Crystal  Symmetry  Case  Method  Remark  Result
Al3CuNi4  P4/mmm, no. 123  Ni_Cu× center, 32-atom cell  HISS  -  mean density of states in a window of roughly ±0.4 eV centred on EF 0.302 states/eV per atom
Rh2Ni5Al7  P2/m  neutral Al vacancy (site 4 of 4), 28-atom cell  r2SCAN  -  mean density of states in a window of roughly ±0.4 eV centred on EF 0.445 states/eV per atom
Br4HgLi2  P-42m, no. 111  In_Hg center, 1 in 4  DD-r2SCANH  -  computed largest eigenvalue gap in the neighborhood of the Fermi level 2.522 eV; computed energy separation between the highest filled and lowest empty states 1.742 eV; net magnetic moment of the simulation cell (spin only) 1 μ_B; maximum atom-resolved spin moment 0.339 μ_B
MoTa2W4(010) surface  Cm, no. 8  9.0 Å film  r2SCAN+SOC  doubtful: it includes the strain energy of another functional's geometry  surface energy per unit area 3.28 J/m²
HfPt3S2Se6  Cm, no. 8  V_Se× center (site 4 of 6), 24-atom cell, from the pure elements  r2SCAN+D3(BJ)  -  formation energy E_f 2.22 eV
AlAs2Ga2Sb  Pm, no. 6  Sb_As× center (site 3 of 4), 24-atom cell, from the pure elements  PBEsol+D3  doubtful: it includes the strain energy of another functional's geometry  formation energy E_f 0.41 eV
Ir3Rh(0001) surface  P63/mmc, no. 194  6.6 Å film  r2SCAN  -  surface energy per unit area 2.49 J/m²
Ga4In2S3Te3  -  Sb_Te center (next to 1 Ga and 2 In) in a sheet, 16.7% Sb  HSEsol  -  computed largest eigenvalue gap in the neighborhood of the Fermi level 1.219 eV; computed energy separation between the highest filled and lowest empty states 0.000 eV
AgBa4In(101) surface  P4/mmm, no. 123  7.9 Å film  r2SCAN  -  average nearest-neighbor distance 3.268 Å; slab thickness between the outermost nuclei 7.501 Å; separation of the closest pair of atoms 2.761 Å
Cu3Ga3Se2Te4  C2  Pb substituting for Cu (site 1 of 3), 1 in 6  MS1  -  computed largest eigenvalue gap in the neighborhood of the Fermi level 0.289 eV; computed energy separation between the highest filled and lowest empty states 0.000 eV
HfSe4Sn  P-3m1, no. 164  Ga_Hf center, 1 in 4  r2SCAN+rVV10  doubtful: it includes the strain energy of another functional's geometry  energy of substitution 4.33 eV
CaMgSn2P4O16  C2/m  -  MACE-MPA-0 (machine-learned potential)  -  formation energy -2.43 eV atom⁻¹
Ni4Pt3  R-3m, no. 166  -  MEAM (force field)  -  B0 226 GPa
ordered Y2Si0.75Ge1.25O7  P1, no. 1  -  r2SCAN  doubtful: the cell isn't fully relaxed  polycrystalline transverse sound velocity 3.644 km/s; Debye temperature from elastic constants 519.8 K
Mg5Al9  R-3m  Zn substituting for Al (site 1 of 3), 1 in 36  optB86b-vdW  doubtful: it includes the strain energy of another functional's geometry  energy of substitution -0.14 eV
NaC2O2  P21/c  neutral O vacancy (3-fold site), 40-atom cell  r2SCAN  -  mean outward NN displacement Δr around the defect -0.148 Å; maximum host-atom displacement 0.225 Å